Computed values

A15 Zr3Au [#223] (r²SCAN geometry) was studied in GGA-PBEsol, where its ballistic conductance per area (across the (001) plane) equals 0.573 ×10¹⁵ S/m², its ballistic conductance per area (across the (110) plane) equals 0.609 ×10¹⁵ S/m² and its ballistic conductance per area (across the (111) plane) equals 0.627 ×10¹⁵ S/m². Within DD-PBE0 on r²SCAN geometries, an extra Mg atom in organosilicate glass (SiCOH) with CH2 as a quarter of its bridges (Fermi level at mid-gap) (remark: not checked against measurements; the glass is a bond-switching model; no lower charge was tried) is found to have a most stable charge state of 2 e. An ordered monolayer of the sulfonic acid C18H38O3S (R-SO3H → RSO3* + ½ H2, R = octadecyl) on unmodified copper (100) (coverage 5.26 molecules nm⁻², 2 per surface cell) was studied in rev-vdW-DF2, where its number of gauche bonds in the tails equals 0 per cell, its mean number of bonds to the surface equals 3 per molecule and its mean bond length from the molecule's O to the surface's Cu equals 2.09 Å. Within RPBE//rev-vdW-DF2, CH3CH adsorbed on the Co/Si-terminated CoSi2(110) surface (remark: the same calculation in rev-vdW-DF2 missed its lab check) is found to have a formation energy (against CH4(g) and H2(g)) of 1.65 eV. Within HISS, interstitial H near the interfaces of the Hf0.5Zr0.5O2/SiO2 stack on Si(001) (1.4 Å into the amorphous Hf0.5Zr0.5O2 from interface 3, the second interface of SiO2 with Hf0.5Zr0.5O2, bonded to 1 O at charge +1, bonded to 2 Hf + 1 Zr at charge -1) (remark: one site in one model; shallow levels aren't counted; includes a wider rearrangement of the stack; its depth differs with its charge) is found to have a stable charge with the Fermi level at the VBM of Si of 1 e and a stable charge with the Fermi level at the CBM of Si of -1 e. Within PBE0-D3(BJ)//ωB97X-D3(BJ), the gas-phase EI fragmentation Co2(CO)8 + e⁻ → [Co(CO)4]⁺ + Co(CO)4 + 2e⁻ (remark: not checked against measurements; the double hybrid and the other functionals disagree; a ground state's spin is unsure) is found to have a thermochemical threshold energy at 0 K of 8.26 eV. Within optB88-vdW//rev-vdW-DF2, atomic O adsorbed on Si-terminated IrSi(011) (axes b < a < c) (remark: the same calculation in rev-vdW-DF2 missed its lab check) is found to have a formation energy (against H2O(g) and H2(g)) of 0.07 eV. A Ga atom (bonded to 4 O; 2.62 Å from the defect) at interstitial H (charge -1; as H on metal; nearest metals Ga at 1.7 Å, In at 2.3 Å, Ga at 2.5 Å, Ga at 2.6 Å and Zn at 3.1 Å) in melt-quenched amorphous InGaZnO4 (quench rate 270 K/ps) was studied in HSE06 on r²SCAN geometries (remark: such values missed their lab check; a learned potential made the glass; usually not the lowest form at this charge; the sign means little, as η is near 1), where its quadrupole coupling C_Q of ⁷¹Ga equals -15.6 MHz. Within harmonic transition-state theory on r²SCAN+rVV10//rev-vdW-DF2, the reaction Al(CH3)2Cl* → Al(CH3)2* + Cl* on Mo(110) (remark: the same calculation in rev-vdW-DF2 missed its lab check on barriers; it probably has a faster way to split) is found to have a log10 of the forward rate constant in s⁻¹ (200 °C) of 12.5, a log10 of the forward rate constant in s⁻¹ (300 °C) of 12.6, a log10 of the forward rate constant in s⁻¹ (400 °C) of 12.6, a log10 of the backward rate constant in s⁻¹ (300 °C, per site at unit coverages) of 8.3 and a log10 of the reaction probability per collision from the gas (300 °C) of 0.0. Within TASK on r²SCAN+rVV10 geometries, 2H-WSe2 (P63/mmc) with Nb on 2% of the W sites (3.2×10²⁰ cm⁻³) (bulk layered crystal, periodic array of neutral dopants, at the undoped r2SCAN+rVV10 lattice, no spin-orbit coupling) (remark: not checked against measurements) is found to have a shift of the valence band edge on doping (aligned at the host's cores) of 0.046 eV, a spectral weight kept by the valence band edge of 97 %, a share of the valence band edge on Nb of 2.9 %, a shift of the conduction band edge on doping (aligned at the host's cores) of 0.016 eV, a spectral weight kept by the conduction band edge of 99 % and a share of the conduction band edge on Nb of 0.5 %. The 13 non-hydroxyl O atoms (those within 4 Å of the defect) at interstitial H (charge -1; as a hydroxyl; nearest metals In at 2.6 Å, In at 2.7 Å, In at 2.8 Å, In at 2.9 Å and In at 3.0 Å) in amorphous In2O3 was studied in r2SCAN meta-GGA (remark: not checked against measurements; a learned potential made the glass; metals trap two of the electrons, and in HSE06 such forms are almost never as stable as charge +1; includes a lasting rearrangement of the glass; without the cell's charged background, about 0.2 eV higher per unit of positive charge), where its mean initial-state O 1s binding-energy shift (relative to the same atoms without the defect) equals -0.08 eV. Within PBE0-D3(BJ), gaseous SeCl(NEt2) is found to have a Se-Cl distance (centre to ligand) of 2.228 Å, a Se-N distance (centre to ligand) of 1.781 Å, an intrinsic atomic orbital charge on the central Se of 0.41 e and a Bader charge on the central Se of 0.69 e. gaseous SiHFI (name: fluoroiodosilyl radical) was studied in CCSD(T)//ωB97X-D3(BJ) (remark: not checked against measurements), where its vertical ionization energy equals 8.66 eV, its vertical electron affinity equals 1.53 eV, its adiabatic electron affinity equals 2.38 eV and its anion vertical detachment energy equals 2.99 eV. interstitial H near the Al2O3/Si(001) interface (1.5 Å into the amorphous Al2O3 from interface 2, the lower (001) face of Si against Al2O3, bonded to 1 O at charge +1, bonded to 1 Si at charge -1) was studied in TASK (remark: one site in one model; its depth differs with its charge; the same calculation in HSE06 missed its lab check), where its transition level above valence band of Si (+1/-1) equals 0.67 eV. an AB-type thermal ALD process for Ir on Ir(111) (A = Ir(C2H4)2(acac), B = Zn(C2H5)2) (doses: 10 Pa for 2 s then 100 Pa for 10 s, with 5 s purges, acac: acetylacetonate) was studied in a mean-field microkinetic model on r²SCAN+rVV10//rev-vdW-DF2 (worse than guessing on published processes) (remark: this model missed its lab check; the model has no sink for the precursor's carbon, so any that stays limits growth; the cycles deposit an excess of the co-reactant's metal, with solid C favoured; the co-reactant alone keeps depositing its own metal; the outcome rests on a by-product's vapour pressure, which is very unsure), where its net Ir growth per cycle (200 °C) equals 0.00 atoms/nm² and its net Ir growth per cycle (300 °C) equals 0.00 atoms/nm². Within LC-ωPBE-D3(BJ)/SMD//B3LYP-D4 with no outer waters, the aqueous conversion of [Cu(C6H4O2)(OH)(H2O)]⁻ (square planar, doublet, ligand bound by 2 phenolic O) to [Cu(C6H4O2)(OH)]⁻ (T-shaped, doublet, ligand bound by 2 phenolic O) (balanced by liquid water; ligand, in any protonation state: catecholate) (remark: not checked against measurements) is found to have a standard Gibbs energy change at 25 °C of 10.6 kJ/mol.